Computed values

Compound; Space group; measured; Functional; Result
RbPbAt3; R3c; -; r2SCAN+rVV10; "D_calc 6.13 g/cm^3; energy relative to competing phases 59 meV/atom"
1T-PtS2; P-3m1; density 7.66 g/cm³ (hexagonal, powder), cohesive energy 4.25 eV per atom (heats of formation); r2SCAN+rVV10; "D_calc 7.68 g/cm^3; energy relative to competing phases -98 meV/atom; E_coh per atom 4.54 eV/atom"
Fe3O4; Imma; Fe3O4 (cubic, Fd-3m): density 5180 kg/m³ (293 K); r2SCAN+U; D_calc 5.11 g/cm^3
LuNi2O4; Fd-3m; -; r2SCAN; "D_calc 7.56 g/cm^3; energy relative to competing phases 160 meV/atom; E_coh per atom 5.53 eV/atom; total DOS at the Fermi energy 0.53 per eV per atom"
Li2Pd; P6/mmm; -; r2SCAN; "D_calc 4.82 g/cm^3; energy relative to competing phases -23 meV/atom; E_coh per atom 2.76 eV/atom; total DOS at the Fermi energy 0.23 per eV per atom"
LiTiO2; P-4m2; LiTiO2 (Fm-3m): density 3.8 g/cm³ (powder, cubic, disordered Li and Ti); r2SCAN; "D_calc 4.01 g/cm^3; energy relative to competing phases 29 meV/atom; E_coh per atom 5.83 eV/atom; total DOS at the Fermi energy 0.17 per eV per atom"
KTe2; C2/c; -; r2SCAN; "D_calc 4.18 g/cm^3; energy relative to competing phases 32 meV/atom; E_coh per atom 2.49 eV/atom"
TiV2Cu; P4/nmm; -; r2SCAN; "D_calc 6.35 g/cm^3; energy relative to competing phases 8 meV/atom; E_coh per atom 4.54 eV/atom; total DOS at the Fermi energy 1.13 per eV per atom"
NaSc5Ni4Bi4Te2; P3m1; -; r2SCAN; "D_calc 7.31 g/cm^3; energy relative to competing phases 12 meV/atom; E_coh per atom 4.21 eV/atom"
GaAl2Si2As3; R3m; -; r2SCAN+rVV10; "D_calc 3.82 g/cm^3; energy relative to competing phases 39 meV/atom; E_coh per atom 4.04 eV/atom"
CaIrSi; P4/nmm; -; r2SCAN; "D_calc 7.33 g/cm^3; energy relative to competing phases 34 meV/atom; E_coh per atom 5.50 eV/atom; total DOS at the Fermi energy 0.47 per eV per atom"
Sc2RhN; I4mm; -; r2SCAN; "D_calc 6.06 g/cm^3; E_coh per atom 6.10 eV/atom; total DOS at the Fermi energy 0.152 per eV per atom"
Hf2Ta2C2AsP; R3m; -; r2SCAN; "D_calc 12.18 g/cm^3; energy relative to competing phases 7 meV/atom; E_coh per atom 7.28 eV/atom; total DOS at the Fermi energy 0.051 per eV per atom"
Cu2BeO3; Pmmn; -; r2SCAN+U+rVV10; "D_calc 5.36 g/cm^3; energy relative to competing phases 237 meV/atom"
LiCa3O; Pm-3m; -; r2SCAN; "D_calc 1.96 g/cm^3; energy relative to competing phases 122 meV/atom; E_coh per atom 3.31 eV/atom; total DOS at the Fermi energy 0.27 per eV per atom"
Ta5VC3; P31m; -; r2SCAN; "D_calc 13.69 g/cm^3; energy relative to competing phases 31 meV/atom; E_coh per atom 8.12 eV/atom; total DOS at the Fermi energy 0.25 per eV per atom"
Na2Ga11O17; R-3m; -; r2SCAN; "D_calc 5.17 g/cm^3; energy relative to competing phases 50 meV/atom; E_coh per atom 4.73 eV/atom; total DOS at the Fermi energy 0.04 per eV per atom"
LaScO3; R3c; LaScO3 (perovskite, Pnma): density 5.786 g/cm³ (from unit-cell volume); r2SCAN; "D_calc 5.77 g/cm^3; energy relative to competing phases 21 meV/atom; E_coh per atom 7.11 eV/atom"
Nb3TeIBr3Cl3; Cm; -; r2SCAN+rVV10; "D_calc 4.92 g/cm^3; energy relative to competing phases 38 meV/atom; E_coh per atom 4.16 eV/atom"
Ca7Ti3Ta5N15; P2/m; -; r2SCAN; "D_calc 7.26 g/cm^3; E_coh per atom 6.20 eV/atom; total DOS at the Fermi energy 0.266 per eV per atom"
Bi9Te; Pmma; -; r2SCAN+rVV10; "D_calc 9.63 g/cm^3; energy relative to competing phases 47 meV/atom; E_coh per atom 2.54 eV/atom; total DOS at the Fermi energy 0.34 per eV per atom"
BaZnGa; P6/mmm; -; r2SCAN; "D_calc 5.25 g/cm^3; energy relative to competing phases 33 meV/atom; E_coh per atom 2.50 eV/atom; total DOS at the Fermi energy 0.61 per eV per atom"
omega-phase zirconium; -; density 6.59 g/cm³ (ω); r2SCAN+D4; "D_calc 6.57 g/cm^3; energy relative to competing phases 0 meV/atom; total DOS at the Fermi energy 0.87 per eV per atom"
CaPr2YZn2; P21/m; -; r2SCAN; "D_calc 5.29 g/cm^3; energy relative to competing phases 30 meV/atom; total DOS at the Fermi energy 0.77 per eV per atom"